DFT results

Zn_4 on hydroxylated α-Al₂O₃(0001) (15.3 bridging OH nm⁻²), most favorable lying-down configuration | r2SCAN+rVV10 (remark: the flat form isn't level) | minimum Zn-Zn interatomic distance in the cluster 2.58 angstrom | shortest interatomic distance to O in the surface 2.24 angstrom | overall charge state of the cluster from Bader charge analysis 0.09 e | cluster net spin magnetic moment from Hirshfeld analysis 0.0 μ_B | cluster–support adhesion energy, E_adh (gas-phase cluster fixed in the adsorbed geometry as reference, positive for binding) 1.11 eV
5-atom Zn cluster on the bare ZrN(100) surface, most stable three-dimensional or standing geometry | r2SCAN+rVV10 (remark: the program warned about an electronic state) | minimum Zn-Zn interatomic distance in the cluster 2.45 angstrom | shortest interatomic distance to N in the surface 2.17 angstrom | overall charge state of the cluster from Bader charge analysis -1.05 e | cluster net spin magnetic moment from Hirshfeld analysis 0.0 μ_B | cluster–support adhesion energy, E_adh (gas-phase cluster fixed in the adsorbed geometry as reference, positive for binding) 4.51 eV
Zn_5 on clean distorted-cubic TaN(100), most stable three-dimensional or standing geometry | DFT (PBEsol) (remark: a soft, vacancy-free slab, unlike the real crystal) | minimum Zn-Zn interatomic distance in the cluster 2.48 angstrom | shortest interatomic distance to Ta in the surface 2.74 angstrom | overall charge state of the cluster from Bader charge analysis -0.31 e | cluster net spin magnetic moment from Hirshfeld analysis 0.0 μ_B | cluster–support adhesion energy, E_adh (gas-phase cluster fixed in the adsorbed geometry as reference, positive for binding) 3.96 eV
Zn_2/α-cristobalite SiO₂(101) with 4.9 single Si–OH groups per nm², most stable three-dimensional or standing geometry | r2SCAN+rVV10 (remark: the heaped form may be barely stable, or a saddle) | minimum Zn-Zn interatomic distance in the cluster 2.95 angstrom | shortest interatomic distance to O in the surface 3.50 angstrom | overall charge state of the cluster from Bader charge analysis 0.05 e | cluster net spin magnetic moment from Hirshfeld analysis 0.0 μ_B | cluster–support adhesion energy, E_adh (gas-phase cluster fixed in the adsorbed geometry as reference, positive for binding) 0.19 eV